Simulation summary

With HSE06 on r2SCAN geometries, we obtain for an O atom (bonded to 1 In and 2 Ga at 1.84 to 2.13 Å) in amorphous In-Ga oxide (In:Ga = 2:1) (defect-free, quenched sample 5) (remark: such values missed their lab check; a learned potential made the glass) a ¹⁷O C_Q of 6.06 MHz.

Calculations on an O atom (bonded to 4 Ga at 1.87 to 2.20 Å) in amorphous ternary oxide containing gallium and zinc in a mole ratio of 5 to 1 (defect-free, quenched sample 4) with HSE06 on r2SCAN geometries (remark: such values missed their lab check; a learned potential made the glass; the sign means little, as η is near 1) yield a ¹⁷O C_Q of -3.19 MHz.

With HSE06 on r2SCAN geometries, we obtain for an O atom (neighbours Ga at 1.88 Å (which has 4 O), Ga at 1.92 Å (4 O), In at 2.21 Å (5 O), In at 2.38 Å (5 O); 2.46 Å from the defect) at an O vacancy holding one H (charge +1; as H on metal; the missing O was bonded to 1 In, 2 Ga and 1 Zn; nearest metals Ga at 1.9 Å, In at 2.4 Å, Zn at 2.5 Å, Ga at 2.6 Å and Ga at 3.5 Å) in non-crystalline In–Ga–Zn oxide with [In]:[Ga]:[Zn] = 3:2:1 (remark: such values missed their lab check; a learned potential made the glass) a ¹⁷O C_Q of -3.01 MHz and an asymmetry parameter of the nuclear quadrupole interaction of 0.47.

Calculations on an O atom (bonded to 1 Ga and 3 Zn at 1.89 to 2.09 Å) (the 2nd highest in coupling of 3 such) in amorphous Ga-Zn oxide (Ga:Zn = 1:2) (defect-free, quenched sample 5) with DFT (r2SCAN) (remark: such values missed their lab check; a learned potential made the glass) yield a ¹⁷O C_Q of 2.33 MHz and an asymmetry parameter of the nuclear quadrupole interaction of 0.88.